Computed values

Within r2SCAN+rVV10, the reaction O-H* + RuO4 → O-RuO3(OH)* on dried amorphous SiO2, with strained, exposed Si and 1.4 free OH per nm² (1.45 nm² cell) (remark: one patch of a glass that a learned potential made; the slab has a lower form) is found to have a d_H-O (new bond, product state) of 0.97 angstrom and a d_Ru-O (new bond, product state) of 2.01 angstrom. Within ωB97M-V//ωB97X-D3(BJ), the gas-phase ion-pair formation e⁻ + ZnMe(SMe) → Zn(SMe)⁺ + CH3⁻ + e⁻ (remark: not checked against measurements) is found to have a reaction threshold energy from thermochemistry at 0 K of 10.84 eV.